First-principles data

Task: estimate the r2SCAN on HSE06 geometries result for a Si self-interstitial (Siᵢ) in 3C-carborundum (3C polytype, charge +2, spin 1, about C3v symmetry, nucleus: C with 4 Si at 1.88 to 1.89 Å, 5.67 Å from the atom with the most spin, mean of 9 alike) (remark: the ground state is unsure; the cell is far too small for this state; in a test radical the isotropic part was over 25% off the all-electron value).
Answer: isotropic ¹³C hyperfine coupling a 7.42 MHz and axial ¹³C hyperfine coupling b (A∥ = a + 2b) 0.02 MHz

Task: estimate the r2SCAN on HSE06 geometries result for the B–Sn complex (B_C–Sn_C) in diamond (carbon) (charge 0, spin 1/2, about C3v symmetry, nucleus: C with 3 C at 1.50 to 1.51 Å and 1 Sn at 1.89 Å, 3.16 Å from the atom with the most spin, mean of 3 alike) (remark: in a test radical the isotropic part was over 25% off the all-electron value).
Answer: isotropic ¹³C hyperfine coupling a 6.21 MHz and axial ¹³C hyperfine coupling b (A∥ = a + 2b) 4.20 MHz